DFT results

Calculations on SnO (001) grown on K2O (111) with r2SCAN+rVV10 yield a work of separation of 0.24 J m⁻², a shortest distance across the interface of 3.81 Å and an interface dipole barrier of 1.83 eV. With r2SCAN+rVV10, we obtain for SiC (100) (F-43m) grown on NiO (100) a work of separation of 2.89 J m⁻², a shortest distance across the interface of 1.70 Å and an interface dipole barrier of 1.33 eV.